First-principles data

diamond-cubic Ge, substitutional Ag impurity (Ag_Ge), at the measured lattice, charge -2, spin 1/2, about Cs symmetry, nucleus: Ge with 3 Ge at 2.43 to 2.45 Å and 1 Ag at 2.48 Å, with the most spin
functional: HSE06
remark: probably depends on the cell's size; sensitive to the k-mesh; the isotropic part lacks core polarization
principal ⁷³Ge hyperfine value (smallest in size): -76.4 MHz
principal ⁷³Ge hyperfine value (middle in size): -76.9 MHz
principal ⁷³Ge hyperfine value (largest in size): -114 MHz

α-quartz GeO2 (P3121), N on O's site next to Y on Ge's site, charge 0, spin 1, about C1 symmetry, nucleus: Ge with 3 O at 1.74 Å and 1 N at 1.87 Å, 1.87 Å from the atom with the most spin
functional: HSE06
remark: the isotropic part lacks core polarization
principal ⁷³Ge hyperfine value (smallest in size): 20.5 MHz
principal ⁷³Ge hyperfine value (middle in size): 20.9 MHz
principal ⁷³Ge hyperfine value (largest in size): 22.5 MHz